formula & symmetry & case & method & computed widest band gap in the vicinity of the Fermi level [eV] & computed gap between the highest occupied and lowest unoccupied levels [eV] & experiment \\
\hline
monoclinic silica & No. 12 & - & DSH & 11.21 & 11.21 & SiO2 (phase not stated): band gap = 9.0 eV (300 K) \\
Bi2O2Se & I4/mmm & Cd substituting for Bi, 1 in 10 & r²SCAN+D4 & 1.179 & 0.000 & - \\